(112̄0)-oriented BaSrMgPd surface in R3m, thickness t = 6.9 Å by HSE => near-Fermi-level density of states (DOS, window half-width ≈ 0.2 eV) 0.612 states/eV per atom
(101)-oriented FeZn surface in P4/mmm, thickness t = 10.5 Å by HISS (remark: doubtful: the cells may be in different spin or electronic states, so their differences needn't come from the stated change) => near-Fermi-level density of states (DOS, window half-width ≈ 0.2 eV) 0.219 states/eV per atom, electron spin polarization in an energy window around E_F 3.78 %, largest single-site spin moment (m_max) 3.279 μB